Calculated properties

- wurtzite aluminum nitride (P6$_{3}$mc, no. 186), complex formed by Si replacing Al and a N vacancy, charge -3, spin 1/2, about Cs symmetry, nucleus: Al with 3 N at 1.91 to 1.93 Å and 1 Si at 2.35 Å, 2.35 Å from the atom with the most spin: PBEsol on HSE06 geometries (remark: the isotropic part lacks core polarization) isotropic component of the aluminum-27 hyperfine interaction -17.4 MHz, ²⁷Al anisotropic hyperfine constant b (A∥ = a + 2b) 1.36 MHz
- alpha-Al2O3 (R-3c), C on Al's site next to Zn on Al's site, charge +1, spin 1/2, about C1 symmetry, nucleus: Al with 6 O at 1.83 to 1.99 Å, 1.83 Å from the atom with the most spin: PBEsol on HSE06 geometries (remark: the isotropic part lacks core polarization) isotropic component of the aluminum-27 hyperfine interaction -18.7 MHz, ²⁷Al anisotropic hyperfine constant b (A∥ = a + 2b) 0.79 MHz